We ran r2SCAN ΔSCF on the O-P pair (O(N)–P(Si)) in β-silicon nitride (charge -2, on the N site with 3 Si at 1.73 Å, atom: P with 2 N at 1.79 to 1.80 Å and 1 Si at 2.22 Å, part of the defect) (remark: such values missed their lab check, which had only other elements) and found that its P 2p XPS chemical shift vs. P on the Si site (q = +1) is -6.56 eV, its initial-state P 2p binding-energy shift with respect to the P_Si defect with charge +1 is -6.27 eV and its final-state contribution to the P 2p core-level shift relative to P on the Si site in charge state +1 is -0.29 eV. When the N-P pair (N(C)–P(Si)) in 4H-silicon carbide (P6_3mc, no. 186) (4H polytype, charge 0, on the C site with 4 Si at 1.88 to 1.90 Å and the Si site with 4 C at 1.88 to 1.89 Å, atom: P with 3 C at 1.80 to 1.81 Å and 3 Si at 2.50 to 2.52 Å, part of the defect) is calculated with r2SCAN ΔSCF (remark: such values missed their lab check, which had only other elements), the P 2p XPS chemical shift vs. P on the Si site (q = +1) is -2.17 eV, the initial-state P 2p binding-energy shift with respect to the P_Si defect with charge +1 is -1.87 eV and the final-state contribution to the P 2p core-level shift relative to P on the Si site in charge state +1 is -0.30 eV. We ran PBEsol ΔSCF on r2SCAN geometries on P on Si's site next to a vacancy of O in α-quartz SiO2 (P3221) (charge +1, atom: P with 3 O at 1.55 to 1.56 Å and 1 Si at 2.42 Å, part of the defect) (remark: such values missed their lab check, which had only other elements) and found that its P 2p XPS chemical shift vs. P on the Si site (q = +1) is -1.16 eV. We ran r2SCAN ΔSCF on interstitial H in zinc-blende InP (F-43m) (charge -1, atom: P with 4 In at 2.53 to 2.56 Å, 3.0 Å from the defect) (remark: such values missed their lab check, which had only other elements; one k-point can split like atoms by about 0.3 eV) and found that its E_B(P 2p) − E_B(P 2p, perfect crystal) is -0.43 eV, its P 2p BE shift due to initial-state effects, relative to the perfect lattice is -0.42 eV and its final-state term of the P 2p CLS (referenced to the defect-free bulk) is -0.01 eV.